{"formula": "Σ5 (310)[001] symmetric tilt grain boundary in bcc Mo", "xc": "r2SCAN", "d_min(Mo-Mo) [Å]": 2.53}